Calculations on tetragonal Al5Cu2Ru3 (P4/mmm, #123) with MACE-MPA-0 (machine-learned potential) yield a shear modulus (Hill average) of 87.17 GPa, a Young's modulus (Hill average) of 220.6 GPa, an elastic constant C11 of 276.3 GPa, an elastic constant C12 of 101.2 GPa, an elastic constant C13 of 106.8 GPa and an elastic constant C33 of 232.7 GPa. Calculations on Cd4SSe2Te (P3m1) with Stillinger-Weber (force field) yield a shear modulus (Hill average) of 28.40 GPa, a Young's modulus (Hill average) of 71.84 GPa, an elastic constant C11 of 87.92 GPa, an elastic constant C12 of 32.32 GPa, an elastic constant C13 of 29.99 GPa and an elastic constant C33 of 97.87 GPa. With PET-OMat-S (machine-learned potential), we obtain for orthorhombic Co4Ge3Li3Ni2 (Imm2, #44) a shear modulus (Hill average) of 79.47 GPa, a Young's modulus (Hill average) of 201.7 GPa, a highest zone-centre vibration of the computed cell of 482.0 cm⁻¹, an energy of mixing from LiCo2Ge and LiNi2Ge in the Fm-3m structure of -12.46 meV/atom, a Poisson's ratio (Hill average) of 0.269 and a longitudinal speed of sound in a polycrystal of 5.838 km/s. With MACE-MPA-0 (machine-learned potential), we obtain for trigonal InLu3Mg2 (P-3m1, #164) a shear modulus (Hill average) of 25.68 GPa, a Young's modulus (Hill average) of 66.22 GPa, an elastic constant C11 of 99.37 GPa, an elastic constant C12 of 33.24 GPa, an elastic constant C13 of 23.69 GPa and an elastic constant C33 of 111.0 GPa.